Calculated properties

Formula, Symmetry, System, Theory, Remark, net spin moment [μB per atom]
Tm2O2S, P-3m1, -, PBEsol+U, "doubtful: the run may have ended in a false, metastable or unconverged electronic or spin state", 0.79
NiCr7, Im-3m, -, DFT-LDA, -, 0.00
Co3Ti, Pm-3m, on the lattice of ZrCo3, GGA-PBEsol, -, 0.68
CoTaZrSi2, I-4m2, -, mBEEF, -, 0.40